{"compound": "cubic magnesium cadmium selenide (Mg₃CdSe₄)", "space_group": "P-43m", "method": "r2SCAN+rVV10 and r2SCAN", "average LO phonon energy [meV]": 35}
{"compound": "monoclinic gallium aluminum nitride (GaAl₃N₄)", "space_group": "Pm", "method": "r²SCAN", "average LO phonon energy [meV]": 106}
{"compound": "tetragonal PrBi₂O₄Cl", "space_group": "P4/mmm", "method": "r²SCAN", "average LO phonon energy [meV]": 45}
{"compound": "tetragonal strontium calcium titanium oxide (SrCa₂Ti₂O₇)", "space_group": "I4/mmm", "method": "r²SCAN", "average LO phonon energy [meV]": 75}
{"compound": "TiNiGe half-Heusler", "method": "r²SCAN", "average LO phonon energy [meV]": 40}
{"compound": "trigonal BiPtSbO₆", "space_group": "P-31c", "method": "r²SCAN", "average LO phonon energy [meV]": 44}
{"compound": "TiMnRhSi", "space_group": "F-43m", "method": "r²SCAN", "average LO phonon energy [meV]": 49}
{"compound": "TiSnO4", "space_group": "I41md", "method": "r²SCAN", "average LO phonon energy [meV]": 74}
{"compound": "tetragonal scheelite BiVO4", "space_group": "I41/a", "method": "r²SCAN", "average LO phonon energy [meV]": 51}
{"compound": "cubic lutetium magnesium sulfide (Lu₂MgS₄)", "space_group": "Fd-3m", "method": "r²SCAN", "average LO phonon energy [meV]": 40}
{"compound": "hexagonal barium antimonide (BaSb)", "space_group": "P-62m", "method": "r2SCAN+rVV10 and r2SCAN", "average LO phonon energy [meV]": 16}
{"compound": "rhombohedral Y₂(SO₄)₃", "space_group": "R-3c", "method": "r²SCAN", "average LO phonon energy [meV]": 63}
{"compound": "tetragonal hafnium palladium bismuth antimonide (Hf₃Pd₄Bi₂Sb₂)", "space_group": "I-42m", "method": "r²SCAN", "average LO phonon energy [meV]": 22}
{"compound": "jeppeite (K₂Ti₆O₁₃)", "space_group": "C2/m", "method": "r²SCAN", "average LO phonon energy [meV]": 85}
{"compound": "orthorhombic barium yttrium sulfide (BaY₂S₄)", "space_group": "Pnma", "method": "r2SCAN+rVV10 and r2SCAN", "average LO phonon energy [meV]": 38}
{"compound": "orthorhombic YOS", "space_group": "Cmce", "method": "r²SCAN", "average LO phonon energy [meV]": 48}